Simulation summary

1. isolated In atom dissolved interstitially in an amorphous Si-rich SiN:H dielectric (H atomic fraction 13%), defect charge +1, ensemble average over cells: HSE06 on r²SCAN geometries (remark: not checked against measurements; the glass is a bond-switching model; an electronic state is unsure; a lower path may be missing) Em for migration 10 Å away from the lowest-energy site 3.33 eV